Computed values

formula	space group	system	theory	result
lanthanum platinum gallium germanide (LaPtGa<sub>2</sub>Ge)	I4mm, #107	(001) surface, La-terminated, with Ge beneath	r2SCAN	work function 2.6 eV
beta-NaGaO<sub>2</sub>	-	Cl<sub>O</sub>, 4a site at x = 0.11, y = 0.16, z = 0.44, growth conditions giving the lowest defect formation energy	r2SCAN with HSE06 band edges	formation energy with Fermi level at valence band top (charge +1) -1.47 eV; formation energy with Fermi level at valence band top (charge 0) 3.06 eV; formation energy with Fermi level at valence band top (charge -1) 7.89 eV